Relaxed structures from a DFT study of a recoiling B atom in BN; hexagonal BN structure, bonded to 3 N, 192-atom cell at 0 K, at r2SCAN+rVV10's lattice, 88° from pointing at a bonded neighbour, on a line that passes 0.2 Å from the N atom 3.2 Å ahead

They can include metastable forms, forms that only their symmetry keeps from distorting, and reference structures, such as a clean host or a free molecule. Many lattices were held, and may come from another functional. Learned potentials proposed many of the starting structures, and made any amorphous part.

A supercell (96 B and 96 N atoms), relaxed in r2SCAN:
192
Lattice="0 0 12.9958 7.4954 8.6549 6.4979 -7.4954 8.6549 6.4979" pbc="T T T"
B 0 1.442 1.624
N 0 1.442 4.873
B -2.498 2.885 4.873
B 0 2.885 4.873
B 2.498 2.885 4.873
N -1.249 3.606 4.873
N 1.249 3.606 4.873
B -3.748 5.049 4.873
B -1.249 5.049 4.873
B 1.249 5.049 4.873
B 3.748 5.049 4.873
N -4.997 5.77 4.873
N -2.498 5.77 4.873
N 0 5.77 4.873
N 2.498 5.77 4.873
N 4.997 5.77 4.873
B 0 1.442 8.122
N -2.498 2.885 8.122
N 0 2.885 8.122
N 2.498 2.885 8.122
B -1.249 3.606 8.122
B 1.249 3.606 8.122
N -3.748 5.049 8.122
N -1.249 5.049 8.122
N 1.249 5.049 8.122
N 3.748 5.049 8.122
B -4.997 5.77 8.122
B -2.498 5.77 8.122
B 0 5.77 8.122
B 2.498 5.77 8.122
B 4.997 5.77 8.122
N -4.997 7.212 8.122
N -2.498 7.212 8.122
N 0 7.212 8.122
N 2.498 7.212 8.122
N 4.997 7.212 8.122
B -6.246 7.934 8.122
B -3.748 7.934 8.122
B -1.249 7.934 8.122
B 1.249 7.934 8.122
B 3.748 7.934 8.122
B 6.246 7.934 8.122
N -6.246 9.376 8.122
N -3.748 9.376 8.122
N -1.249 9.376 8.122
N 1.249 9.376 8.122
N 3.748 9.376 8.122
N 6.246 9.376 8.122
B -4.997 10.097 8.122
B -2.498 10.097 8.122
B 0 10.097 8.122
B 2.498 10.097 8.122
B 4.997 10.097 8.122
N 0 1.442 11.371
B -2.498 2.885 11.371
B 0 2.885 11.371
B 2.498 2.885 11.371
N -1.249 3.606 11.371
N 1.249 3.606 11.371
B -3.748 5.049 11.371
B -1.249 5.049 11.371
B 1.249 5.049 11.371
B 3.748 5.049 11.371
N -4.997 5.77 11.371
N -2.498 5.77 11.371
N 0 5.77 11.371
N 2.498 5.77 11.371
N 4.997 5.77 11.371
B -4.997 7.212 11.371
B -2.498 7.212 11.371
B 0 7.212 11.371
B 2.498 7.212 11.371
B 4.997 7.212 11.371
N -6.246 7.934 11.371
N -3.748 7.934 11.371
N -1.249 7.934 11.371
N 1.249 7.934 11.371
N 3.748 7.934 11.371
N 6.246 7.934 11.371
B -6.246 9.376 11.371
B -3.748 9.376 11.371
B -1.249 9.376 11.371
B 1.249 9.376 11.371
B 3.748 9.376 11.371
B 6.246 9.376 11.371
N -4.997 10.097 11.371
N -2.498 10.097 11.371
N 0 10.097 11.371
N 2.498 10.097 11.371
N 4.997 10.097 11.371
B -2.498 11.54 11.371
B 0 11.54 11.371
B 2.498 11.54 11.371
N -3.748 12.261 11.371
N -1.249 12.261 11.371
N 1.249 12.261 11.371
N 3.748 12.261 11.371
B -1.249 13.704 11.371
B 1.249 13.704 11.371
N 0 14.425 11.371
N -2.498 2.885 14.62
N 0 2.885 14.62
N 2.498 2.885 14.62
B -1.249 3.606 14.62
B 1.249 3.606 14.62
N -3.748 5.049 14.62
N -1.249 5.049 14.62
N 1.249 5.049 14.62
N 3.748 5.049 14.62
B -4.997 5.77 14.62
B -2.498 5.77 14.62
B 0 5.77 14.62
B 2.498 5.77 14.62
B 4.997 5.77 14.62
N -4.997 7.212 14.62
N -2.498 7.212 14.62
N 0 7.212 14.62
N 2.498 7.212 14.62
N 4.997 7.212 14.62
B -6.246 7.934 14.62
B -3.748 7.934 14.62
B -1.249 7.934 14.62
B 1.249 7.934 14.62
B 3.748 7.934 14.62
B 6.246 7.934 14.62
N -6.246 9.376 14.62
N -3.748 9.376 14.62
N -1.249 9.376 14.62
N 1.249 9.376 14.62
N 3.748 9.376 14.62
N 6.246 9.376 14.62
B -4.997 10.097 14.62
B -2.498 10.097 14.62
B 0 10.097 14.62
B 2.498 10.097 14.62
B 4.997 10.097 14.62
N -2.498 11.54 14.62
N 0 11.54 14.62
N 2.498 11.54 14.62
B -3.748 12.261 14.62
B -1.249 12.261 14.62
B 1.249 12.261 14.62
B 3.748 12.261 14.62
N -1.249 13.704 14.62
N 1.249 13.704 14.62
B 0 14.425 14.62
N 0 15.867 14.62
B -4.997 7.212 17.869
B -2.498 7.212 17.869
B 0 7.212 17.869
B 2.498 7.212 17.869
B 4.997 7.212 17.869
N -6.246 7.934 17.869
N -3.748 7.934 17.869
N -1.249 7.934 17.869
N 1.249 7.934 17.869
N 3.748 7.934 17.869
N 6.246 7.934 17.869
B -6.246 9.376 17.869
B -3.748 9.376 17.869
B -1.249 9.376 17.869
B 1.249 9.376 17.869
B 3.748 9.376 17.869
B 6.246 9.376 17.869
N -4.997 10.097 17.869
N -2.498 10.097 17.869
N 0 10.097 17.869
N 2.498 10.097 17.869
N 4.997 10.097 17.869
B -2.498 11.54 17.869
B 0 11.54 17.869
B 2.498 11.54 17.869
N -3.748 12.261 17.869
N -1.249 12.261 17.869
N 1.249 12.261 17.869
N 3.748 12.261 17.869
B -1.249 13.704 17.869
B 1.249 13.704 17.869
N 0 14.425 17.869
B 0 15.867 17.869
N -2.498 11.54 21.118
N 0 11.54 21.118
N 2.498 11.54 21.118
B -3.748 12.261 21.118
B -1.249 12.261 21.118
B 1.249 12.261 21.118
B 3.748 12.261 21.118
N -1.249 13.704 21.118
N 1.249 13.704 21.118
B 0 14.425 21.118
N 0 15.867 21.118
B 0 15.867 24.367

A supercell after a recoil (96 B and 96 N atoms), relaxed in r2SCAN:
192
Lattice="0 0 12.9958 7.4954 8.6549 6.4979 -7.4954 8.6549 6.4979" pbc="T T T"
B 0.054 1.459 1.715
B 0.095 2.728 4.922
N -1.197 3.469 4.885
B -1.232 4.95 4.935
B -3.751 5.008 4.921
N -2.487 5.702 4.949
B 2.514 2.912 4.981
N 1.251 3.587 4.97
B 1.238 5.032 4.979
B 3.738 5.063 4.998
N -0.013 5.729 4.97
N 2.482 5.767 4.995
N 4.985 5.779 4.997
N 3.806 5.064 8.22
B 2.556 5.785 8.219
N 0.056 7.228 8.226
N 2.555 7.226 8.187
N 5.054 7.228 8.204
B -1.194 7.949 8.236
B 1.305 7.947 8.191
B 3.804 7.947 8.183
B -6.193 7.954 8.242
B 6.302 7.952 8.215
N -6.191 9.396 8.228
N -3.693 9.394 8.239
N -1.193 9.39 8.214
N 1.305 9.387 8.169
N 3.804 9.387 8.165
N 6.303 9.393 8.198
B -4.942 10.114 8.233
B -2.442 10.111 8.227
B 0.057 10.108 8.191
B 2.557 10.106 8.164
B 5.055 10.11 8.191
B 0.125 1.475 8.329
N 0.062 2.902 8.342
B 1.31 3.626 8.297
N -3.698 5.081 8.336
N -1.192 5.072 8.325
N 1.307 5.065 8.259
B -4.945 5.794 8.29
B -2.446 5.792 8.312
B 0.055 5.787 8.27
N -4.945 7.236 8.264
N -2.444 7.233 8.268
B -3.694 7.952 8.258
N -2.454 2.938 8.384
B -1.207 3.63 8.351
B 3.67 9.347 11.276
N 4.92 10.047 11.26
N 2.437 10.079 11.291
B 2.477 11.519 11.348
B 4.99 11.473 11.326
N 3.744 12.224 11.339
B 3.692 5.024 11.448
N 4.938 5.743 11.424
B 2.433 7.189 11.417
N 1.189 7.919 11.418
N 3.677 7.904 11.382
B 1.194 9.361 11.382
N -0.044 10.092 11.439
B -0.02 11.534 11.448
N 1.233 12.249 11.422
N -0.031 1.435 11.498
B -0.045 2.88 11.513
B 2.459 2.863 11.508
N -1.296 3.609 11.519
N 1.207 3.591 11.513
B 1.194 5.034 11.495
B -3.819 5.084 11.508
B -1.308 5.051 11.516
N 2.442 5.748 11.459
N -2.56 5.785 11.519
N -0.055 5.763 11.504
B -2.564 7.225 11.506
B -0.06 7.205 11.473
B 4.923 7.176 11.459
B -5.095 7.295 11.505
N -1.308 7.935 11.489
N -3.816 7.962 11.503
N -6.362 8.073 11.508
B -3.793 9.396 11.491
B -1.295 9.377 11.476
B -6.355 9.566 11.456
N -5.033 10.134 11.473
N -2.537 10.107 11.491
B -2.509 11.548 11.491
N -3.747 12.279 11.496
N -1.263 12.264 11.483
B -1.263 13.706 11.492
B 1.238 13.69 11.463
N -0.012 14.42 11.491
N 2.494 14.398 11.462
N 6.151 7.901 11.646
B 5.848 9.252 12.051
N 5.876 9.821 13.339
B 5.016 10.177 14.482
N -2.44 2.898 14.684
N 0.058 2.902 14.704
B -1.192 3.62 14.698
B 1.307 3.623 14.72
N -3.686 5.06 14.7
N -1.19 5.063 14.705
N 1.309 5.065 14.728
N 3.807 5.062 14.741
B -4.933 5.776 14.731
B -2.437 5.782 14.712
B 0.059 5.785 14.722
B 2.557 5.788 14.744
N -2.437 7.225 14.73
N 0.059 7.227 14.734
N 5.059 7.223 14.746
B -1.188 7.948 14.736
B 3.801 7.966 14.74
N 6.383 9.345 14.676
N -1.189 9.39 14.744
N 3.786 9.395 14.727
B -2.431 10.114 14.749
N -2.438 11.555 14.741
N 0.056 11.557 14.747
B -3.686 12.278 14.744
B -1.19 12.278 14.738
N -1.193 13.72 14.73
B -2.441 14.442 14.716
B 0.056 14.444 14.745
N 0.055 15.886 14.734
N -4.931 7.221 14.767
N 2.558 7.229 14.757
B -6.171 7.938 14.814
B -3.681 7.946 14.756
B 6.324 7.878 14.77
B 1.308 7.951 14.752
N -3.677 9.389 14.768
N 1.301 9.392 14.77
B -4.914 10.115 14.804
B 0.059 10.114 14.754
B 2.553 10.115 14.772
N -4.934 11.555 14.778
N 2.551 11.563 14.787
B 1.307 12.28 14.766
B 3.801 12.292 14.849
N 1.303 13.725 14.768
N -6.158 9.387 14.851
B -5.009 7.186 17.994
B -2.502 7.16 17.983
B -0.02 7.182 17.983
B 2.476 7.21 17.988
B 4.975 7.221 17.986
N -6.261 7.918 18.005
N -3.755 7.897 18.001
N -1.267 7.904 17.991
N 1.223 7.921 17.989
N 3.722 7.938 17.984
N 6.225 7.937 17.98
B -3.768 9.347 18.011
B -6.273 9.361 18.011
B -1.274 9.355 17.997
B 1.218 9.37 17.988
B 3.712 9.384 17.98
B 6.209 9.382 17.994
N -5.022 10.074 18.018
N -2.524 10.078 18.003
N -0.032 10.091 17.994
N 2.46 10.106 17.984
N 4.959 10.107 17.99
B -2.533 11.525 17.988
B -0.037 11.541 17.987
B 2.451 11.555 17.987
B 4.945 11.553 17.994
N -3.789 12.238 17.981
N -1.288 12.259 17.982
N 1.202 12.283 17.985
N 3.692 12.287 17.998
B -1.294 13.706 17.962
B 1.19 13.736 17.983
N -0.056 14.459 17.977
N 2.423 14.486 18.005
B -0.08 15.917 18.042
N 0.058 11.55 21.197
N 2.559 11.548 21.166
N -4.94 11.556 21.23
N -2.441 11.553 21.224
B -3.69 12.275 21.232
B -1.191 12.268 21.221
B 1.311 12.263 21.194
B 3.807 12.271 21.18
N -1.188 13.711 21.247
N 1.316 13.704 21.23
B -2.44 14.432 21.245
B 0.069 14.412 21.269
N 0.077 15.855 21.32
B -0.019 15.862 24.494
